1. B2 RhFe (space group Pm-3m, cubic): GGA-PBE net spin moment 2.10 μ_B/atom; vs experiment: saturation moment per atom 1.85 μB (CsCl-type, polycrystal, 52.0 at.% Rh; high-temperature ferromagnetic phase, extrapolated to 0 K, magnetization)
2. Cu3ZnF8 (space group Cmmm): GGA-PBE net spin moment 0.25 μ_B/atom
3. SrCu2B2O6 (space group I4/mcm, tetragonal), (100)-plane biaxial strain: +3%, cell clamped out of plane: GGA-PBE (remark: not the ground state; doubtful) net spin moment 0.00 μ_B/atom
4. TiSiCSn (space group R3m, rhombohedral): r²SCAN+rVV10 net spin moment 0.08 μ_B/atom
5. YAgVO4 (space group P4/nmm, tetragonal): r²SCAN net spin moment 0.04 μ_B/atom
6. CoPtNi2 (space group Pmmm, orthorhombic): WC net spin moment 0.89 μ_B/atom
7. RuNiCo2 (space group P4/mmm), at 6 GPa: revPBE net spin moment 1.13 μ_B/atom
8. MoV3O8 (space group C2/m), +1.5% biaxial strain in the (001) plane: HSE net spin moment 0.42 μ_B/atom
9. TiTaHfCo9 (space group P4mm, tetragonal): GGA-PBEsol net spin moment 0.10 μ_B/atom
10. Fe2Co2Ni (space group R3m), +1.5% uniaxial strain along [11-20], other dimensions held: DFT-LDA net spin moment 1.71 μ_B/atom
11. Fe3CoPt2 (space group P3m1, trigonal): BLYP net spin moment 1.72 μ_B/atom
12. CsCl-type cobalt monosilicide, (111)-plane biaxial strain: +3.6%, cell clamped out of plane: DFT-LDA net spin moment 0.29 μ_B/atom